DFT results

crystal, system, functional, d(In–C) [Å], In(adsorbate)-O(surface) bond distance [Å], vertical position with respect to the top non-H surface atom prior to adsorption [Å]
hydroxylated MgO(111) surface with 13.1 bridging OH groups per nm², "In atom (bonded to 3 C, and to O of the surface) of intact adsorbed InMe3, adsorbed at an areal density of 1.09/nm²", r2SCAN+rVV10, 2.20, 2.28, 2.5